{"compound": "SbTe3", "space_group": "Im-3m", "method": "r²SCAN+rVV10", "plasma frequency along the a axis [eV]": 9.39, "plasma frequency along the b axis [eV]": 9.39, "c-axis plasma energy ħω_p [eV]": 9.39, "ωp (maximum over directions) [eV]": 9.39}
{"compound": "Cu4Na8O16SnTi3", "space_group": "#2", "method": "r²SCAN+U", "volume [Å³/atom]": 10.8}
{"compound": "GeK4Te4", "space_group": "#218", "method": "r²SCAN+rVV10", "volumetric mass density [g/cc]": 3.51, "ΔE vs. competing phases [meV/atom]": 3, "atomisation energy per atom [eV/atom]": 2.94}
{"compound": "Hf31C16N16", "space_group": "R3m", "system": "wavelength: 633, thickness: 10", "method": "DFT-r2SCAN", "polarization contrast in reflectance at 633 nm [points]": 7, "red-green coordinate a* minus yellow-blue coordinate b*": 0.0}
{"compound": "Ti2CdC (titanium cadmium carbide)", "space_group": "#194", "method": "DFT-PBEsol", "compression modulus [GPa]": 127}
{"compound": "Pb4AsP3", "space_group": "P-3", "system": "temperature: 600, bands: hse06, carriers: holes, doping: 19", "method": "r²SCAN's bands fitted to HSE06's (with spin-orbit coupling)", "HSE06+SOC band gap of the bands used [eV]": 0.84}
{"compound": "AgAs2GaP2Si2", "space_group": "#5", "system": "(031)-oriented surface", "method": "DFT-r2SCAN", "surface energy [J/m^2]": 0.68}
{"compound": "iron diantimonide (FeSb2)", "space_group": "#58", "system": "(101)-oriented surface", "method": "DFT-r2SCAN", "E_vac − EF [eV]": 4.68}